- amorphous Si$_{2}$N$_{2}$O terminated by 1.7 NH$_{2}$, 3.4 OH and 3.4 NH per nm², recoil ejection of H from the surface, single recoil event of 5.65 eV, outermost H knocked outward at 0° to the surface normal, 1 H-N bond to the substrate, 1.18 nm² supercell at 0 K: r2SCAN molecular dynamics (remark: a learned potential made the glass) greatest force pulling the H back 5.32 eV/Å, rise of the H at the greatest force 0.62 Å, angle of its flight from the normal (as the H comes clear) 43 degrees, kinetic energy of its lateral motion (as the H comes clear) 0.20 eV, kinetic energy of the slab (as the H comes clear) 0.19 eV, largest displacement in the slab (as the H comes clear) 0.29 Å